Computed values

Calculations on RhTaO4 in I41md with DFT (r2SCAN) yield an electronic contribution to the dielectric constant from r2SCAN of 7.58.

With DFT (r2SCAN), we obtain for ordered Cd0.5Zn0.5Sb in P212121 an electronic contribution to the dielectric constant from r2SCAN of 22.07.

With DFT (r2SCAN), we obtain for Ca2GeO4 in Pbam an electronic contribution to the dielectric constant from r2SCAN of 3.70.

Calculations on CsAg2BiS3 in P21/c with DFT (r2SCAN) yield an electronic contribution to the dielectric constant from r2SCAN of 7.22.

Calculations on Zr2ON2 in C2/m with DFT (r2SCAN) yield an electronic contribution to the dielectric constant from r2SCAN of 7.59.

Calculations on rock salt CaTe with DFT (r2SCAN) yield an electronic contribution to the dielectric constant from r2SCAN of 6.10.

Calculations on CdBeTe2 in I-42d with DFT (r2SCAN) yield an electronic contribution to the dielectric constant from r2SCAN of 7.36.

Calculations on SrLa2Sc2O7 in I4/mmm with DFT (r2SCAN) yield an electronic contribution to the dielectric constant from r2SCAN of 4.36.

Calculations on Ba(SCN)Cl in P21/m with DFT (r2SCAN) yield an electronic contribution to the dielectric constant from r2SCAN of 3.22.

Calculations on Sr3Hf2O7 in Ccce with DFT (r2SCAN) yield an electronic contribution to the dielectric constant from r2SCAN of 3.89.

With DFT (r2SCAN), we obtain for Sm3ErO6 in R-3 an electronic contribution to the dielectric constant from r2SCAN of 3.87.

Calculations on AgCd2GaS4 in I-42m with DFT (r2SCAN) yield an electronic contribution to the dielectric constant from r2SCAN of 5.81.